Task: estimate the PBEsol on HSE06 geometries result for antisite B on the N sublattice in cubic boron nitride (charge 0, spin 1, about Cs symmetry, nucleus: B with 3 N at 1.53 to 1.55 Å and 1 B at 1.73 Å, 1.73 Å from the atom with the most spin, mean of 2 alike) (remark: the ground state is unsure).
Answer: isotropic ¹¹B hyperfine coupling a 39.8 MHz, axial ¹¹B hyperfine coupling b (A∥ = a + 2b) 12.2 MHz, quadrupole coupling eQVzz/h of ¹¹B 0.17 MHz and net spin on the atom (in its Voronoi cell) 0.241 electrons